DFT results

Al3PAs2 in I-4m2, constrained to the Ga3PAs2 lattice / r²SCAN / hole conductivity effective mass (directional harmonic mean) 0.298 mₑ